Mg₄Nb₂O₉ (P-3c1, No. 165), electron trapped by its own lattice distortion by r²SCAN => trapping energy 0.58 eV, level below conduction band 1.71 eV, distortion energy 1.13 eV
CdAl4Sb4S (R3m), self-trapped electron by r²SCAN+rVV10 (remark: no self-trapped carrier was found) => trapping energy 0.00 eV
trirutile-type magnesium ditantalate, hole self-trapping by r²SCAN => trapping energy 0.43 eV, level above valence band 1.83 eV, distortion energy 1.40 eV, hopping barrier 0.21 eV
Cd5TeS4 (I-4m2), self-trapped hole by r²SCAN+rVV10 (remark: no self-trapped carrier was found) => trapping energy 0.00 eV